Simulation summary

[HSE06 ΔSCF on r2SCAN+rVV10 geometries] gaseous octamethylcyclotetrasiloxane (OMCTS), Si atom (bonded to 2 O and 2 C; one of 4 alike), gas phase, single molecule: Si 2p3/2 BE (vs. E_vac, one-point calibration to experiment) = 106.90 eV, ΔBE(Si 2p3/2) vs. gas-phase SiH4 (reference Si bonded to 4 H) = -0.20 eV
[r2SCAN+rVV10] initially bare amorphous InGaZnO4, after adsorbing 7.7 HBr per nm², reaction HBr(g) → HBr(surface, split or whole), 1.16 nm² cell (remark: not checked against measurements; a rebuilt layer, which a real surface needn't reach; one patch of a glass that a learned potential made): mean ΔE_rxn from zero up to this coverage = -1.87 eV, mean energy of reaction for raising the coverage from 6.0 per nm² to this value = -1.11 eV
[r2SCAN+rVV10//rev-vdW-DF2] Rh(111): AlH(acac)* -> AlH* + acac*, acac: acetylacetonate (remark: this method puts whole depositions too far uphill; the slab's lower magnetic state isn't used): ΔE_rxn (species adsorbed separately) = 1.41 eV
[ωB97M-V//r2SCAN+rVV10] amorphous HfO2 surface with an OH density of 6.7 nm⁻², reaction O-H* + SiH3Me → O-SiH2Me* + H2 (SiH3Me = methylsilane), lateral cell area: 1.19 nm² (remark: not checked against measurements; one patch of a glass that a learned potential made; other bonds change too): ΔE, separated reactants → adsorbed products = -0.68 eV, reaction energy from the separated reactants to the separated products = -0.60 eV, desorption energy of the gaseous by-product = 0.08 eV
[r2SCAN+rVV10] polar orthorhombic (Pca21) Hf0.5Zr0.5O2 with Y on 6.25% of the cation sites and compensating vacancies on 1.56% of the O sites, clamped to the polar phase's (001) plane at -3% biaxial strain, in its own lowest orientation, one quasi-random Hf15Zr15Y2O63 cell (remark: not checked against measurements): shortest axis of the pseudocubic unit cell = 4.903 Å, intermediate edge length of the pseudocubic cell = 5.104 Å, longest pseudocubic lattice parameter = 5.324 Å
[HSE06-D3(BJ) on r2SCAN+rVV10 geometries] one bromine atom on defect-free free-standing single-layer hexagonal BN, atom at the site where it lands: total magnetic moment μ_tot (spin contribution) = 1 μ_B, calculated Eg at Γ (72-atom periodic sheet) = 1.68 eV
[harmonic transition-state theory on RPBE//rev-vdW-DF2] dissociation of adsorbed SiH2Br into adsorbed SiHBr and H on Si/Ti-terminated C54 TiSi2(131) (a < b < c setting) (remark: the barrier may be too low, as DFT didn't follow the whole path): log10 of the forward rate constant in s⁻¹ at 200 °C = 9.4, log10 of the forward rate constant in s⁻¹ at 300 °C = 10.1, log10 of the forward rate constant in s⁻¹ at 400 °C = 10.6, log10 kb (s⁻¹ per site, unit coverages) at 300 °C = 7.9
[LAK on r2SCAN geometries] amorphous In-Ga-Zn oxide (In:Ga:Zn = 5:1:3), Ga atom (bonded to 4 O; 3.22 Å from the defect) at interstitial H (charge -1; as H on metal; nearest metals Zn at 1.7 Å, In at 1.8 Å, Zn at 2.6 Å, Zn at 3.1 Å and Ga at 3.2 Å) (remark: such values missed their lab check; a learned potential made the glass; usually not the lowest form at this charge): C_Q (e²qQ/h) of ⁷¹Ga = 6.4 MHz
[r2SCAN] monoclinic P21/c ZrO2 doped with 6.25% Ge on the cation sites, in-plane lattice fixed to the polar phase's (111) plane at -1% biaxial strain, most stable orientation of this phase, one Zr30Ge2O64 special quasirandom structure (remark: not checked against measurements; the monoclinic phase is strongly distorted): one third of the trace of the static dielectric tensor at fixed strain = 24.1, low-frequency clamped dielectric constant normal to the film, long axis at about 55° and twofold axis at about 55° to the normal, normal within its acute angle = 21.4, average ion-clamped dielectric constant ε∞ = 4.82, minimum principal value of the static relative permittivity tensor at fixed strain = 17.1, middle principal static relative permittivity at fixed strain = 23.6, maximum principal value of the clamped static dielectric tensor (constant strain) = 31.7
[harmonic transition-state theory on r2SCAN+rVV10//rev-vdW-DF2] bond-breaking step that turns adsorbed Al(C2H5)Cl2 into adsorbed Al(C2H5)Cl plus chlorine adatom on Al/Ir-terminated IrAl(110) (remark: the same calculation in rev-vdW-DF2 missed its lab check on barriers): log10 of the forward rate constant in s⁻¹ at 200 °C = 10.3, log10 of the forward rate constant in s⁻¹ at 300 °C = 10.8, log10 of the forward rate constant in s⁻¹ at 400 °C = 11.1, log10 kb (s⁻¹ per site, unit coverages) at 300 °C = 10.7, log10 γ at 300 °C, γ = reaction probability per gas-surface collision = 0.0
[B2GP-PLYP-D3(BJ)//ωB97X-D3(BJ)] the gas-phase dissociative ionization e⁻ + ZrCl4(NH3) → ZrCl3(NH3)⁺ + Cl + 2 e⁻ (remark: not checked against measurements): thermochemical threshold Eth(0 K) = 10.99 eV
[r2SCAN] amorphous Ga-Zn oxide (Ga:Zn = 1:2), Ga atom (bonded to 4 O at 1.80 to 1.87 Å) (the highest in coupling of 3 such), defect-free, quenched sample 2 (remark: such values missed their lab check; a learned potential made the glass; the sign means little, as η is near 1): C_Q (e²qQ/h) of ⁷¹Ga = 17.2 MHz, asymmetry parameter η of the electric field gradient tensor = 0.95
[r2SCAN+rVV10] clean Mo(110) surface, reaction [C4H9O3P]H* + MoO2Cl2 → [C4H9O3P]MoOCl2(OH)* at a full inhibitor layer of butylphosphonic acid (bound by BuPO3H2 → PC4H10O3* + ½ H2; 5.9 per nm²), lateral cell area: 1.54 nm² (remark: not checked against measurements): ΔE, separated reactants → adsorbed products = -0.56 eV
[ωB97M-V without VV10//ωB97X-D3(BJ)] gaseous GeHCl2, name: dichlorogermyl radical (remark: not checked against measurements): rotationally averaged electronic polarisability in the static limit = 9.16 Å3
[HSE06] polar orthorhombic (Pca21) ZrO2 with Sc on 6.25% of the cation sites and Mo on 3.12% of the cation sites, stress-free, one quasi-random Zr29Sc2MoO64 cell, single domain, axis 1 the long one and 3 along the polarization as counted from fluorite (remark: not checked against measurements): d33 = -2.1 pm/V, d31 = -7.6 pm/V, d32 = -2.7 pm/V, d15 = -6.5 pm/V, d24 = 6.0 pm/V, clamped-film piezoelectric coefficient d33,f along c = -4.39 pm/V
[RPBE on rescaled r2SCAN geometries] Ru (space group P6_3/mmc, no. 194), self-supporting film (orientation (10-10), thickness 2.35 nm), 20-atomic-layer slab, Ru termination on both sides, each cut 0.78 Å above the adjacent layer, 300 K, current ∥ [1-210] (remark: not checked against measurements; functionals differ widely on its moments): ballistic electrical conductance per unit transverse length = 36.8 G₀/nm, G_ballistic/A = 1.20 ×10¹⁵ S/m², ballistic conductance per area normalized to the bulk value = 0.839, electrical conductivity normalized to the bulk value for the same constant relaxation time = 0.659, ballistic conductance fraction max(G↑, G↓)/(G↑ + G↓) = 50 %